Within DD-RSH-CAM, rhombohedral Na6Be3(BO3)4 (R3c) is found to have a calculated energy by which the lowest direct gap exceeds the band gap with the DD-RSH-CAM functional of 0.00 eV.
KSbS2 (C2/c) was studied in DD-RSH-CAM with spin-orbit coupling, where its calculated energy by which the lowest direct gap exceeds the band gap with the DD-RSH-CAM functional equals 0.00 eV.
orthorhombic Cs4NiPdSbP3 (Amm2) was studied in DD-RSH-CAM with spin-orbit coupling, where its calculated energy by which the lowest direct gap exceeds the band gap with the DD-RSH-CAM functional equals 0.36 eV.
orthorhombic LiAl2PS2 (Cmc21) was studied in DD-RSH-CAM, where its calculated energy by which the lowest direct gap exceeds the band gap with the DD-RSH-CAM functional equals 0.12 eV.
Li6WNiAs4 (I222) was studied in DD-RSH-CAM with spin-orbit coupling, where its calculated energy by which the lowest direct gap exceeds the band gap with the DD-RSH-CAM functional equals 0.32 eV.
Within DD-RSH-CAM with spin-orbit coupling, tetragonal BaAu2SnTe4 (P-421c) is found to have a calculated energy by which the lowest direct gap exceeds the band gap with the DD-RSH-CAM functional of 0.21 eV.
hexagonal NbOF (P63mc) was studied in DD-RSH-CAM with spin-orbit coupling, where its calculated energy by which the lowest direct gap exceeds the band gap with the DD-RSH-CAM functional equals 0.00 eV.
Within DD-RSH-CAM with spin-orbit coupling, monoclinic Sb(BO3)(TeO3) (P21) is found to have a calculated energy by which the lowest direct gap exceeds the band gap with the DD-RSH-CAM functional of 0.17 eV.
Within DD-RSH-CAM with spin-orbit coupling, monoclinic ZnGaGeN3 (Cm) is found to have a calculated energy by which the lowest direct gap exceeds the band gap with the DD-RSH-CAM functional of 0.04 eV.
Within DD-RSH-CAM with spin-orbit coupling, NaPbZrVO6 (R3m) is found to have a calculated energy by which the lowest direct gap exceeds the band gap with the DD-RSH-CAM functional of 0.39 eV.
rhombohedral YNb3O6 (R32) was studied in DD-RSH-CAM with spin-orbit coupling, where its calculated energy by which the lowest direct gap exceeds the band gap with the DD-RSH-CAM functional equals 0.24 eV.
Within DD-RSH-CAM with spin-orbit coupling, trigonal HgWAsPSe2 (P3m1) is found to have a calculated energy by which the lowest direct gap exceeds the band gap with the DD-RSH-CAM functional of 0.20 eV.
NH4In4I5 (Cmm2) was studied in DD-RSH-CAM with spin-orbit coupling, where its calculated energy by which the lowest direct gap exceeds the band gap with the DD-RSH-CAM functional equals 0.15 eV.
tetragonal CuBe2BS4 (I-4) was studied in DD-RSH-CAM with spin-orbit coupling, where its calculated energy by which the lowest direct gap exceeds the band gap with the DD-RSH-CAM functional equals 0.00 eV.
Within DD-RSH-CAM with spin-orbit coupling, Sc2O2Se (P-3m1) is found to have a calculated energy by which the lowest direct gap exceeds the band gap with the DD-RSH-CAM functional of 0.63 eV.
hexagonal BaSr3Sc2Ga2O10 (P-62c) was studied in DD-RSH-CAM with spin-orbit coupling, where its calculated energy by which the lowest direct gap exceeds the band gap with the DD-RSH-CAM functional equals 0.06 eV.